Crystal & Symmetry & Functional & Crystal density [g/cc] & Cohesion energy [eV per atom] \\
\hline
Cr$_2$CuNaS$_4$ & #46 & DFT-r2SCAN & 3.91 & 3.94 \\